First-principles data

[HSE06] orthorhombic RbNiO₂ [Cmcm]: theoretical energy gap = 2.9 eV